Crystal & Space group & System & Theory & Remark & Result \\
\hline
Ir$_3$Ni$_2$ & R$\bar{3}$m & - & r2SCAN meta-GGA & - & lattice constant a 2.675 Å; lattice constant c 31.57 Å; density 17.67 g/cm³; mean distance to the nearest neighbour 2.584 Å; mean distance from Ni to its 12 nearest neighbours 2.629 Å \\
In$_2$SSe & P4/mmm & periodic 3/3 multilayer & HSE06 hybrid DFT & - & formation energy -0.4 eV per atom \\
HfZrNb4N2 & P4mm & 1 + 1 superlattice & r2SCAN meta-GGA & - & density of states within about 0.4 eV of the Fermi level 0.776 states/eV per atom \\
hübnerite (MnO$_4$W) & - & - & optB88-vdW & not the ground state & net magnetic moment 0.8 μB per atom \\
Nb$_2$SSe & Pmm2 & periodic 3/3 multilayer & SOGGA & - & volume 16 Å³ per atom \\
BiGeInSe & P3m1 & - & HSE06+D3 & - & volume 31 Å³ per atom \\
Ni$_4$RhTi & F$\bar{4}$3m & - & PET-OMat-S (machine-learned potential) & - & bulk modulus 198 GPa \\
AgAu$_8$CuIn$_2$ & Pmmm & periodic 1/1 multilayer & r²SCAN+SOC & - & calculated band gap 0.0 eV \\